a (001)-oriented SrRuO₃/P4mm-PbTiO₃/SrRuO₃ heterostructure with RuO₂-terminated electrodes under short-circuit boundary conditions (17 cation planes thick, ending in PbO, cubic perovskite SrRuO3 strained to fit the film, abrupt single-domain model, with Ba in place of all the outermost cations at its top interface) was studied in r2SCAN+rVV10 (remark: not checked against measurements; carriers spilled into the film in r2SCAN+rVV10, so barriers and fields reflect a pinned band edge, not the interface; sensitive to spin; a band edge is near the Fermi level in r2SCAN+rVV10, so carriers may spill into the film), where its ΦBn(P↑) − ΦBn(P↓), averaged over both interfaces equals -0.43 eV.

Within LAK ΔSCF on r2SCAN geometries, an O atom (bonded to 3 Hf at 1.99 to 2.11 Å; 3.3 Å into the monoclinic HfO2(001) from the electrode's outer plane) in a stack of TiN(111)/HfO₂(001)/TiN(111) heterostructure with HfO₂ in the monoclinic phase (remark: atoms' shifts narrowly missed their lab check; one small model of the interface; the oxide's binding energies are probably too high) is found to have an O 1s BE (vs. EF, calibrated to one measured line) of 531.29 eV.